Computed values

According to GGA-PBEsol, Y$_{2}$S$_{2}$Te in Immm, #71 has a formation enthalpy of -1.89 eV atom⁻¹.

At the AM05 level, BaMgAu$_{2}$ in R$\bar{3}$m, #166 shows a formation enthalpy of -0.60 eV atom⁻¹.

At the LDA level, SnZn$_{3}$Se$_{2}$Te$_{2}$ in Amm2, #38 (remark: doubtful: it includes the strain energy of another functional's geometry) shows a formation enthalpy of -0.36 eV atom⁻¹.

At the LDA level, CaCdSe2 in R-3m (remark: doubtful: it includes the strain energy of another functional's geometry) shows a formation enthalpy of -1.22 eV atom⁻¹.

At the r²SCAN level, V$_{2}$Pt$_{3}$Zn in P4/mmm, #123 shows a formation enthalpy of -0.62 eV atom⁻¹.

According to LDA, Na2HgCl2Br2 in C2 (remark: doubtful: it includes the strain energy of another functional's geometry) has a formation enthalpy of -1.35 eV atom⁻¹.

According to PBEsol+D3(BJ), TlSiO$_{3}$ in P$\bar{3}$1m, #162 has a formation enthalpy of -1.54 eV atom⁻¹.

According to GGA-PBEsol, MnAl$_{2}$Si in P6$_{3}$/mmc, #194 has a formation enthalpy of -0.33 eV atom⁻¹.

At the r²SCAN+SOC level, YTi$_{2}$Rh$_{3}$ in P4/mmm, #123 shows a formation enthalpy of -0.83 eV atom⁻¹.

At the r²SCAN level, Pb$_{3}$GeSi$_{6}$ in R3m, #160 shows a formation enthalpy of 0.33 eV atom⁻¹.

According to MACE-MPA-0 (machine-learned potential), RhNiCu in P3m1, #156 has a formation enthalpy of 0.07 eV atom⁻¹.

At the PET-OMat-S (machine-learned potential) level, TiCu$_{4}$Al$_{3}$ in I4/mmm, #139 shows a formation enthalpy of -0.24 eV atom⁻¹.

According to LDA, Zr$_{3}$PbO$_{8}$ in P$\bar{4}$3m, #215 has a formation enthalpy of -3.15 eV atom⁻¹.

At the HSE06 level, NbRh$_{2}$Pt in P4/mmm, #123 (remark: doubtful: it includes the strain energy of another functional's geometry) shows a formation enthalpy of -0.76 eV atom⁻¹.

At the r²SCAN level, GaBP$_{2}$ in Pmc2$_{1}$, #26 shows a formation enthalpy of -0.32 eV atom⁻¹.

At the optB88-vdW level, Ba$_{2}$CdF$_{6}$ in Immm, #71 (remark: doubtful: it includes the strain energy of another functional's geometry) shows a formation enthalpy of -3.50 eV atom⁻¹.